BCl3 adsorbed on 4H-SiC(0001), with one OH on each top Si atom, coverage 1.02 per nm², intact | ωB97M-V//r2SCAN+rVV10 (remark: not checked against measurements; an idealized termination) | adsorption energy (negative if bound): -0.40 eV
RhF4 adsorbed on Al/Rh-terminated RhAl(110) | rev-vdW-DF2 | shortest bond from adsorbate Rh to surface Rh: 2.51 Å | shortest bond from adsorbate F to surface Al: 1.84 Å | longest Rh-F bond length within the adsorbate: 2.08 Å
the reaction CHCHCHC* → CHCHC* + CH* on Ru(0001) precovered with 11.8 O per nm², 1.02 nm² cell | harmonic transition-state theory on r2SCAN+rVV10//rev-vdW-DF2 (remark: the same calculation in rev-vdW-DF2 missed its lab check on clean surfaces' barriers; the layer rearranges into a higher form than its reference, and a lower one may exist) | log10 of the backward rate constant in s⁻¹ (300 °C, per site at unit coverages): 5.2
gaseous VMe3, name: trimethylvanadium | CCSD(T)//ωB97X-D3(BJ) (remark: not checked against measurements; spin-contaminated) | vertical ionization energy: 8.05 eV